Fe4InAlB4 (Cmmm) was studied in PBEsol (remark: not the ground state), where its average volume per atom equals 10 Å^3/atom.